r²SCAN run on Ag1 Cd1 In2 O12 V3 [C2/c, no. 15] finished: bulk modulus = 80 GPa
r²SCAN run on Te8 V9 [Pm, no. 6] finished: bulk modulus = 48 GPa
r2SCAN+rVV10 run on NbNi2Te2 [Pnma] finished: bulk modulus = 53 GPa
r2SCAN+rVV10 run on Ac2 Ba1 Sb1 Te3 Y1 [P4/mmm, no. 123] finished: bulk modulus = 51 GPa
r²SCAN run on Ag1 Fe1 S2 [Pna2_1, no. 33] finished: bulk modulus = 66 GPa
r2SCAN+rVV10 run on Al1 Cs4 In3 Te8 [Cc, no. 9] finished: bulk modulus = 19 GPa
r²SCAN run on Hf4 In4 Nb2 Pt6 Sb1 Sn1 [C2, no. 5] finished: bulk modulus = 152 GPa
r2SCAN+U run on Al1 Mo1 O3 [P2_1/m, no. 11] finished: bulk modulus = 126 GPa
r²SCAN run on LiFe7Co16Sn7P [F-43m] finished: bulk modulus = 179 GPa
r²SCAN run on La2 O4 [C2/m, no. 12] finished: bulk modulus = 128 GPa
r²SCAN run on Al2 Be1 N4 Si1 [Pmn2_1, no. 31] finished: bulk modulus = 218 GPa
r²SCAN run on Al1 Fe2 Os2 Sb1 Ti2 [P-4m2, no. 115] finished: bulk modulus = 232 GPa
r²SCAN run on Li2 Mg2 O9 W2 [P-3c1, no. 165] finished: bulk modulus = 98 GPa
r2SCAN+D4 run on H2Si2O3 [C2] finished: bulk modulus = 21 GPa
r²SCAN run on Ni3In2S2 [R-3m] finished: bulk modulus = 87 GPa
r²SCAN run on B3 C3 Li1 Mg1 [R-3c, no. 167] finished: bulk modulus = 159 GPa
r²SCAN run on Ge5 Hf6 [Ibam, no. 72] finished: bulk modulus = 137 GPa
r²SCAN run on Au2 Ta1 [P4/nmm, no. 129] finished: bulk modulus = 176 GPa
r2SCAN+rVV10 run on Bi1 Hf1 Na1 Ta4 [P4/nmm, no. 129] finished: bulk modulus = 68 GPa
r²SCAN run on I1 P1 Sr2 [R-3m, no. 166] finished: bulk modulus = 31 GPa
r²SCAN run on CrB-type HfAl [Cmcm] finished: bulk modulus = 124 GPa
r2SCAN+D4 run on Br2 C1 La2 [P-3m1, no. 164] finished: bulk modulus = 29 GPa
r²SCAN run on F4 K2 Sn1 [Cc, no. 9] finished: bulk modulus = 23 GPa
r²SCAN run on Ga1 O4 V2 [I4_1/amd, no. 141] finished: bulk modulus = 209 GPa